DFT results

r2SCAN run on Ba3(VO)2(PO4)4 (space group P-1) finished: energy offset between the first and second valence bands = 0.13 eV
r2SCAN run on SrGeB₂O₆ (space group R3̄, rhombohedral) finished: main component V_zz of the EFG tensor at Sr = -6.21 ×10²¹ V/m², Sr-site field-gradient asymmetry parameter = 0.00, abs(C_Q) for Sr = 45.8 MHz, highest nuclear quadrupole resonance frequency of strontium = 7.63 MHz, main component V_zz of the EFG tensor at Ge = 0.74 ×10²¹ V/m², Ge-site field-gradient asymmetry parameter = 0.00